Computed values

crystal	symmetry	case	theory	calculated electronic band gap [eV]
Ba2SrSn3O9	P-3m1	on the lattice of Ba2SrTi3O9	PBE	1.73